At the MEAM (force field) level, MoPt3 [Pmmn] (under biaxial strain of -1.6% in the (100) plane) (remark: without LO-TO splitting) shows a highest-frequency Γ mode without LO–TO splitting of 249 1/cm.
At the TM level, Ru2CuAl [Pmmm] shows a heat of formation of -0.06 eV/atom.